Computed values

formula & space group & system & theory & isomer shift against Ir metal (Ir) [mm/s] \\
\hline
hexagonal SrNi2Ir3 & P6/mmm & 193Ir Mössbauer spectrum & r²SCAN & 1.46 \\
tetragonal LaIr2Al9 & I41/amd & 193Ir Mössbauer spectrum & r²SCAN & 0.46 \\
MgIrGe2 & Cmcm & 193Ir Mössbauer spectrum & r²SCAN & 0.33 \\
orthorhombic YMg5Ir & Cmcm & 193Ir Mössbauer spectrum & r²SCAN & 1.41 \\